We ran B3LYP-D4/C-PCM on the second transition state in the aqueous cleavage of the Si-O bond of Si(C3H7)(OH)2-OSiH3 (a cluster model of a low-k film or a silane's monolayer) by HF with H3O⁺ (3 further explicit waters, etchant at 1 mol/L, its parts already together, associative path; at this point: 2 H transfers) and found that its Si-O distance (bond to the leaving group) is 1.871 Å and its magnitude of the imaginary frequency is 554 cm-1.
When a lithium atom occupying a gallium lattice site (LiGa) in wurtzite GaN (P6₃mc) (charge state +1, total spin 3/2, point group approx. Cs) is calculated with r2SCAN on HSE06 geometries (remark: a lower, rearranged state exists; the ground state is unsure), the net spin on all the Ga atoms is -0.10 electrons, the net spin on all the Li atoms is 0.07 electrons and the net spin on all the N atoms is 3.02 electrons.
We ran B2GP-PLYP-D3(BJ)//ωB97X-D3(BJ) on the gas-phase dissociation AsH2(vinyl) → AsH2 + C2H3 (remark: not checked against measurements) and found that its bond dissociation energy at 0 K is 3.02 eV.
When the reaction Rh(EtCp)(chd)(g) + 9/4 (CH3)3CNH2(g) → Rh(s) + 79/8 C2H4(g) + 9/4 HCN(g) (chd: 1,3-cyclohexadiene) is calculated with rev-vdW-DF2 (remark: this method missed its lab check, putting depositions too far uphill), the electronic reaction energy is 10.91 eV, the reaction free energy with each gas at 1 bar (200 °C) is 2.86 eV, the reaction free energy with each gas at 1 bar (300 °C) is 1.38 eV and the reaction free energy with each gas at 1 bar (400 °C) is -0.08 eV.
When a shorted capacitor of wurtzite Al0.67Sc0.33N (0001) on Pt(111) and under Al(111) (8 cation planes thick, ordered alloy with zigzag chains of the rarer cation, fcc Pt and fcc Al strained to fit the film, abrupt single-domain model, polarized away from the top interface) is calculated with r2SCAN+rVV10 (remark: not checked against measurements), the mean out-of-plane polar cation-anion offset in the bulk is 0.50 Å.
We ran HSE06 on a germanium atom occupying a tin lattice site (GeSn) in alpha-OSn (P4/nmm) (Δμ_i = 0 for all elements, relative to the elemental phases) (remark: an unsure finite-size correction; not checked against measurements) and found that its formation energy with Fermi level in mid gap is 0.47 eV, its most stable charge with Fermi level in mid gap is 0.00 e and its formation energy with Fermi level at valence band top (charge 0) is 0.47 eV.
We ran r²SCAN on a peroxo defect of charge +2 arising from hole self-trapping in noncrystalline Ga-Zn oxide (Ga:Zn molar ratio 1:5) (Fermi level at the conduction band minimum, against the perfect film) (remark: a learned potential made the glass; not checked against measurements, and a related check on crystals missed) and found that its standard deviation over sites at the top of the valence band of the formation energy (charge +2) is 0.25 eV.
We ran r2SCAN+rVV10//rev-vdW-DF2 on WO(OH)Cl₂/t-WSi₂(112) (Si-terminated) (remark: the same calculation in rev-vdW-DF2 missed its lab check; the surface itself rearranges) and found that its formation energy (against W(s), HCl(g), H2O(g) and H2(g)) is -3.57 eV.